First-principles data

InGaZnO4 (amorphous), O atom (bonded to 2 In and 1 Ga; 2.29 Å from the defect) at interstitial H (charge +1; as a hydroxyl; nearest metals Zn at 2.2 Å, Zn at 2.4 Å, In at 2.5 Å, Ga at 2.7 Å and Ga at 2.8 Å) by LAK on r2SCAN geometries (remark: such values missed their lab check; a learned potential made the glass) => ¹⁷O QCC (C_Q) 5.52 MHz